According to DFT-r2SCAN, DyNi2Si2 (I4/mmm) has a shear modulus G of 78.2 GPa, a modulus of elasticity of 200 GPa, a Poisson coefficient of 0.28, a ρ of 7.59 g/cm^3, a bulk modulus of elasticity of 148 GPa and an AU of 0.18. According to DFT-r2SCAN, CePtSi (I41md) has a net spin moment of 0.00 Bohr magnetons per atom. According to DFT-r2SCAN, V12WAl3 (Pmmm) has a net spin moment of 0.00 Bohr magnetons per atom. According to DFT-r2SCAN, Nb6W5Mn (Immm) has a Drude plasma energy ħΩ_p of 4.69 eV, a vF,rms of 4.84 ×10⁵ m/s, a figure of merit ρ0λ of 11.9 ×10⁻¹⁶ Ω m², an ωp,min of 3.43 eV, a largest principal plasma frequency of 5.80 eV and a ρλ product along the best axis of 8.25 ×10⁻¹⁶ Ω m².